First-principles data

Formula & Space group & Method & Result \\
\hline
MgNb$_2$S$_4$ (magnesium niobium sulfide) & Pnnm, #58 & r2SCAN shifted to the HSE06 gap & a-axis refractive index at 589 nm 5.28; b-axis refractive index at 589 nm 3.30; c-axis refractive index at 589 nm 5.22 \\
K$_2$MoF$_6$ (potassium molybdenum fluoride) & P$\bar{3}$m1, #164 & r2SCAN+U shifted to the HSE06 gap & index of refraction at 589 nm for light polarized perpendicular to the c-axis 1.58; c-axis refractive index at 589 nm 1.55 \\
RbAtBr$_4$ & C2/c, #15 & r2SCAN+rVV10 shifted to the HSE06 gap & principal refractive index at 589 nm (axis inclined 12° to c) 2.19; b-axis refractive index at 589 nm 2.35; index of refraction at 589 nm along a principal axis tilted 20° from a 2.67 \\
KLiCeBr$_6$ (potassium lithium cerium bromide) & P$\bar{3}$1c, #163 & r2SCAN+rVV10 shifted to the HSE06 gap & index of refraction at 589 nm for light polarized perpendicular to the c-axis 2.02; c-axis refractive index at 589 nm 1.97 \\